{"compound": "low-density amorphous structure of InGaZnO4 at 5.24 grams per cubic centimetre", "system": "O atom (bonded to 2 In and 1 Zn; 2.81 Å from the defect) at an O vacancy (charge +2; the missing O was bonded to 3 In and 1 Zn; nearest metals In at 2.4 Å, In at 2.6 Å, Zn at 2.8 Å, In at 3.2 Å and Zn at 3.3 Å)", "method": "r²SCAN", "remark": "such values missed their lab check; a learned potential made the glass; includes a lasting rearrangement of the glass", "¹⁷O quadrupole coupling C_Q (eQV_zz/h) [MHz]": 5.07, "η_Q": 0.58}